C1 Si1 (P63mc, no. 186), fluorine interstitial at the 90-degree Si-core basal-plane Shockley partial, 4H polytype, Burgers vector 1/3⟨1-100⟩, line along ⟨11-20⟩, glide plane (0001), core structure: glide set, with the double-period reconstruction, one defect per 12.3 Å of line by r²SCAN -> dNN(F), bulk, q = -1 1.86 Å, net charge on the fluorine atom from Löwdin population analysis, for the bulk defect with total charge -1 -0.44 e
a parallel bilayer of MoSi2N4 sliding from AbBcBbA BcCaCcB to AbBcBbA CaAbAaC stacking, at +2% biaxial strain, sites lettered from the bottom, anions in capitals by rev-vdW-DF2 (remark: not checked against measurements) -> lattice const. (fixed to the 1L value at this strain) 2.962 Å, Δ(V_vac,top − V_vac,bottom) -338.7 mV, switchable 2D polarization (half the absolute change in out-of-plane dipole moment per unit area) 1.500 pC/m, theoretical shear strength for interlayer slip 518 MPa, C11 component of the monolayer's 2D stiffness tensor 475.3 N/m, C12 component of the monolayer's 2D stiffness tensor 120.3 N/m
an In vacancy with added 3 H near the interface of amorphous HfO2 on amorphous In2O3, 3.0 Å into the amorphous In2O3 from interface 1 by r²SCAN (remark: one site in one model; includes a wider rearrangement of the stack; a broken-symmetry spin state; not checked against measurements) -> Eb relative to 3 free H atoms (positive if bound), at fixed charge q = +2 13.47 eV
alpha-Al2O3 (R-3c, no. 167), Zn_Al center, net magnetization 1 μB (q = 0), 0 μB (q = -1) by HISS (remark: the carrier changes its orbital on the way; from an extrapolated curve; such barriers missed their lab check, and real ones can be far lower) -> classical hole-capture energy barrier from the crossing of the configuration-coordinate curves, initial charge -1 0.01 eV